First-principles data

1. gaseous WI2⁻, sextet, anion of: tungsten diiodide: ωB97M-V//ωB97X-D3(BJ) electronic energy difference E(quartet) − E(sextet) 0.41 eV